First-principles data

[r2SCAN+rVV10] fcc Pt(111)/ferroelectric orthorhombic HfO2(210) junction: shortest nearest-neighbor distance across the interface = 2.01 Å, dipole potential step across the interface = 0.657 eV
[r2SCAN+rVV10 with HSE06 band edges] ferroelectric orthorhombic ZrO2(210)/orthorhombic AlGaN2(100) [wurtzite (11-20)]: E_v(ZrO2) - E_v(AlGaN2) = -1.28 eV, E_c(ZrO2) - E_c(AlGaN2) = -0.166 eV